{"formula": "CaCdSi₂O₆", "sg": "C2/c", "xc": "SevenNet-0 (machine-learned potential)", "bulk modulus B [GPa]": 91}